{"compound": "Si₂(CN₂)N₂", "space_group": "Aea2, no. 41", "system": "temperature: 300", "method": "self-consistent phonons (a learned potential corrected by r2SCAN+rVV10, on DFT's structure as the potential relaxed it when warm)", "anharmonicity score at 300 K for classical nuclei from SCPH with an r²SCAN-corrected ML potential": 0.29}